[r2SCAN+D3(BJ)] ordered Mg0.5Zn0.5O [No. 156], Sn-on-Zn substitution, 1 in every 9 substituted (remark: doubtful: it includes the strain energy of another functional's geometry): ΔE_sub = 2.20 eV
[DFT (PBEsol)] Cs2NbClI5 [No. 107]: E_form = -1.26 eV/atom
[r2SCAN meta-GGA] K3ScH4F2 [No. 2]: E_form = -1.44 eV/atom
[r2SCAN+rVV10] PdSiS3 [C2/m], Au substituting for Pd, 1 in 6: calculated largest gap near EF = 0.760 eV, calculated energy of the lowest unoccupied state relative to the highest occupied state = 0.135 eV
[HSE06 hybrid DFT] Pt3Sn2 [Cmcm]: density of states within about 0.4 eV of the Fermi energy = 0.310 states/eV per atom
[TASK] TaPt [No. 63]: calculated electronic band gap = 0.00 eV [experimental value: TaPt (phase not stated): band gap = 0 eV (a metal, no gap)]
[r2SCAN meta-GGA] La2Y3ScTe6 [C2/m], Bi substituting for Y (site 2 of 2), 11.1% Bi: density of states within about 0.4 eV of the Fermi energy = 0.626 states/eV per atom
[TM] ordered YSc2.5In0.5N4 [No. 160], C-on-N substitution (site 3 of 8), 1 in every 24 substituted (remark: doubtful: the moment doesn't fit the electron count, so bands are partly filled on this k-mesh): net spin magnetization integrated over the cell = 0.768 μB, highest spin magnetic moment among all atomic sites = 0.221 μB
[DFT (PBEsol)] Ir2O2F3 [No. 15], (001) surface, d_slab = 10.8 Å: surface energy γ = 1.44 J m-2
[AM05] Rb2BaCd2SeS3 [No. 8] (remark: doubtful: it includes the strain energy of another functional's geometry): E_form = -1.21 eV/atom
[HSE06 hybrid DFT] CsKLiAlH6 [F-43m]: electron effective mass = 0.44 m_0
[HSE06 hybrid DFT] Pb4SnS4Se [Imm2]: E_form = -0.53 eV/atom
[DFT (PBEsol)] Li2SO4 [Cmcm], neutral O vacancy (2-fold site), 42-atom cell: calculated largest gap near EF = 5.675 eV, calculated energy of the lowest unoccupied state relative to the highest occupied state = 5.675 eV
[r2SCAN meta-GGA] Sc5ZrRh6 [No. 65], (010) surface, d_slab = 13.5 Å: surface energy γ = 1.68 J m-2
[MACE-MPA-0 (machine-learned potential)] UO3 [No. 19], Se-on-O substitution (site 1 of 3), 1 in every 24 substituted: ΔE_sub = 3.92 eV
[r2SCAN meta-GGA] ordered Mg0.375Hg0.125Zn0.5Te [No. 156], Cu-on-Zn substitution (site 1 of 4), 1 in every 12 substituted: cell length a = 4.430 angstrom, length of lattice vector c = 29.36 angstrom, mean distance between the dopant and its 4 nearest neighbours = 2.626 angstrom, per-atom volume change ΔV/V0 = -0.591 %
[DFT (PBEsol)] Cs2CdPbO4 [No. 10]: incompressibility = 79 GPa
[HSE06 hybrid DFT] SrSnO3 [No. 74], Mo-on-Sn substitution, 1 in every 8 substituted: calculated largest gap near EF = 2.257 eV, calculated energy of the lowest unoccupied state relative to the highest occupied state = 1.580 eV, net spin magnetization integrated over the cell = 2 μB [experimental value: undoped SrSnO3 (orthorhombic perovskite, Pnma): band gap = 4.27 eV (indirect)]
[HSE06 hybrid DFT] VMo3Ga2C2 [No. 156], (11-20) surface, d_slab = 7.5 Å (remark: doubtful: it includes the strain energy of another functional's geometry): surface energy γ = 2.53 J m-2
[DFT-LDA] CrCo3, (0001) surface slab, about 8 Å thick, with iridium in place of the outermost cobalt (remark: doubtful): highest spin magnetic moment among all atomic sites = 0.000 μB
[DFT (PBEsol)] Nb5Mn4Ru [No. 123] (remark: without LO-TO splitting): highest optical phonon frequency at Γ = 279 1/cm
[rev-vdW-DF2] SrNiGe3 [No. 107], (100) surface, d_slab = 6.5 Å (remark: doubtful): density of states within about 0.2 eV of the Fermi energy = 0.514 states/eV per atom
[r2SCAN+SOC] SrYPt2P2 [No. 164], (11-20) surface, d_slab = 8.2 Å: calculated electronic band gap = 0.00 eV
[HSE06 hybrid DFT] Ag2F5 [No. 15] (remark: doubtful: it includes the strain energy of another functional's geometry): E_form = -0.86 eV/atom